A C vacancy defect next to vanadium replacing Si in 4H-carborundum (4H polytype, charge -2, spin 1/2, on the hexagonal site of C and the quasi-cubic site of Si, about Cs symmetry, nucleus: C with 3 Si at 1.84 to 1.85 Å and 1 V at 2.12 Å, 2.12 Å from the atom with the most spin, mean of 2 alike) was studied in PBEsol on HSE06 geometries, where its isotropic ¹³C hyperfine coupling constant equals -9.20 MHz, its b(¹³C) (where A∥ = a + 2b) equals 1.39 MHz and its atomic spin population (Voronoi partitioning) equals 0.009 electrons.

Within DD-PBE0 on HSE06 geometries, B on C's site next to Mg on C's site in C (Fd-3m) (charge 0, spin 1/2, about Cs symmetry, nucleus: C with 4 C at 1.53 to 1.55 Å, 2.34 Å from the atom with the most spin, mean of 2 alike) is found to have an isotropic ¹³C hyperfine coupling constant of 26.4 MHz, a b(¹³C) (where A∥ = a + 2b) of 5.12 MHz and an atomic spin population (Voronoi partitioning) of 0.037 electrons.